{"formula": "amorphous InGaO_x (In/Ga = 1/1)", "case": "In atom (bonded to 5 O at 2.08 to 2.17 Å), quenched sample no. 8, free of defects", "xc": "LAK on r2SCAN geometries", "remark": "such values missed their lab check, which had only other elements; a learned potential made the glass", "¹¹⁵In quadrupole coupling C_Q (eQV_zz/h) [MHz]": 170}
{"formula": "Al(C2H5)2(MeCp) adsorbed on Al-terminated D023-ZrAl3(110)", "xc": "detailed balance with unit sticking on rev-vdW-DF2", "remark": "this method missed its lab check on binding energies; some starts fell apart, so it may be short-lived", "log10 of the thermal desorption rate constant k_des in s⁻¹ at 200 °C": 5.8, "log10 of the thermal desorption rate constant k_des in s⁻¹ at 300 °C": 8.0, "log10 of the thermal desorption rate constant k_des in s⁻¹ at 400 °C": 9.5}
{"formula": "near-interface N_O in an a-SiO2/a-InGaZnO4 stack", "case": "2.5 Å into the amorphous InGaZnO4 from interface 1, at a site bonded to 1 Ga + 1 In + 1 Zn, Fermi level at the VBM of amorphous InGaZnO4, against N2 molecules and O2 molecules", "xc": "DFT-HSE06", "remark": "one site in one model; not checked against measurements", "defect formation energy in charge state 0 [eV]": 4.80, "defect formation energy in charge state -1 [eV]": 6.50}
{"formula": "adsorbed Ru(acac)2(CO)2 → adsorbed Ru(CH3C(O)CHC(CH2)O)(acac)(CO)2 + adsorbed H on Ru(10-15) pre-covered by CO at 5.9 nm⁻²", "case": "1.69 nm² cell, acac: acetylacetonate", "xc": "RPBE//rev-vdW-DF2", "remark": "it binds differently on the clean surface", "transition-state energy relative to that on the clean surface, both referenced to the gas phase [eV]": 2.58}
{"formula": "ditantalum nitride (Ta2N)", "sg": "No. 162", "case": "Pt on the Ta site, Δμi ≤ 0 and vacancy E_f ≥ 0 as the only bounds on the rich limits, no limits from other compounds", "xc": "optB86b-vdW on r2SCAN geometries", "remark": "not checked against measurements", "defect formation energy of dissolved Pt, Ta-rich chemical potentials, bulk Pt reference [eV]": 2.41, "defect formation energy of dissolved Pt, N-rich chemical potentials, bulk Pt reference [eV]": 0.86}
{"formula": "B1 magnesium oxide", "case": "Tc on the Mg site, total magnetization (μB): 2 for q = +3, 3 for q = +2", "xc": "DFT-r2SCAN", "remark": "one charge would lose its carrier to a band; this method missed its lab check", "triple donor level (3+/2+) above Ev [eV]": -0.38, "triple donor level (3+/2+) below Ec [eV]": 6.07}
{"formula": "theta-alumina", "case": "H–F defect pair (H(i)–F(O)), charge -1, spin 1/2, on the O site with 3 Al at a mean 1.83 Å, about C1 symmetry, nucleus: Al with 4 O at 1.78 to 1.83 Å, 2.61 Å from the atom with the most spin", "xc": "DFT-HSE06", "remark": "this charge is never the stable one; the isotropic part lacks core polarization", "²⁷Al principal hyperfine constant Aii (smallest in magnitude) [MHz]": 168, "aluminum-27 A-tensor principal value ranked second by magnitude [MHz]": 168, "²⁷Al principal hyperfine constant Aii (largest in magnitude) [MHz]": 213}
{"formula": "bare Cu(100) surface", "case": "surface Cu atom (bonded to 8 Cu, and to N of the adsorbate; 0.2 Å above the adsorbate-free surface's top heavy atom; one of 3 alike) beside reacted Sn(NMe2)4 (split into C6H18N3Sn (on Cu) and C2H6N (on Cu)), adsorbed at an areal density of 0.99/nm²", "xc": "r2SCAN ΔSCF on r2SCAN+rVV10 geometries", "remark": "its lab check passed, but had no case like this; other products may be lower", "Cu 2p3/2 binding energy (referenced to the Fermi level, calibrated to one measured line) [eV]": 932.40, "ΔBE(Cu 2p3/2) vs. the substrate peak [eV]": -0.40, "Cu 2p3/2 CLS in the initial-state approximation, relative to the substrate peak [eV]": -0.37, "final-state relaxation term in BE(Cu 2p3/2) − BE(substrate Cu 2p3/2) [eV]": -0.03}
{"formula": "P42/nmc polymorph of HfO2 with an overall cation-site Y occupancy of 6.25%, a compensating O-site vacancy fraction of 1.56% and the dopants ordered to fill contiguous cation planes one at a time, perpendicular to the polar polymorph's c axis", "case": "Hf30Y2O63 supercell, zero stress", "xc": "HSE06 on r2SCAN+rVV10 geometries", "remark": "the same calculation in r2SCAN+rVV10 missed its lab check", "energy relative to the polar orthorhombic Pca2_1 phase [meV per formula unit]": 36.7}
{"formula": "β-silicon nitride", "sg": "No. 176", "case": "K on the Si site", "xc": "DD-RSH-CAM", "remark": "a further charge may be stable", "highest stable defect charge state [e]": 1}
{"formula": "amorphous In-Ga-Zn oxide (In:Ga:Zn = 3:2:1)", "case": "Ga atom (bonded to 4 O; 3.66 Å from the defect) at interstitial H (charge +1; as a hydroxyl; nearest metals Zn at 2.4 Å, Ga at 2.5 Å, Zn at 2.5 Å, In at 2.9 Å and In at 3.1 Å)", "xc": "LAK on r2SCAN geometries", "remark": "such values missed their lab check; a learned potential made the glass; the sign means little, as η is near 1", "C_Q(⁷¹Ga) [MHz]": 10.4}
{"formula": "A-type lanthanum oxide", "case": "Mn on the La site, charge 0, spin 2, about C1 symmetry, nucleus: Mn with 4 O at 1.89 to 1.93 Å, part of the defect and with the most spin", "xc": "PBEsol on HSE06 geometries", "remark": "not checked against measurements", "⁵⁵Mn quadrupole coupling constant CQ [MHz]": 72.7}